Calculated properties

Compound & Space group & Method & Mean distance d_avg of the 4 nearest atoms from the In site [angstrom] \\
\hline
In2Cu2SeSTe2 & C2, no. 5 & r²SCAN & 2.694 \\
nickel thioindate (NiIn2S4) & C2/m, no. 12 & rVV10 & 2.512 \\